{"formula": "TmWO4Cl", "sg": "P-1", "xc": "DFT-r2SCAN", "rms displacement of Tm along the a axis at 298 K [Å]": 0.079, "r.m.s. amplitude of vibration of thulium parallel to the b axis at 298 K [Å]": 0.078, "rms displacement of Tm along c at 298 K [Å]": 0.086, "rms displacement of W along the a axis at 298 K [Å]": 0.081, "r.m.s. amplitude of vibration of tungsten parallel to the b axis at 298 K [Å]": 0.072, "rms displacement of W along c at 298 K [Å]": 0.082}